- wurtzite GaN (P63mc), B on Ga's site next to Mn on Ga's site, charge -1, spin 5/2, about C1 symmetry, nucleus: Mn with 4 N at 2.07 to 2.12 Å, part of the defect and with the most spin: DD-PBE0 on HSE06 geometries (remark: transition-metal guests' couplings missed their lab check; the orbital term is left out, and may be large) isotropic ⁵⁵Mn HFC a_iso -101 MHz, dipolar part T of the ⁵⁵Mn hyperfine interaction (A∥ = a_iso + 2T) -0.73 MHz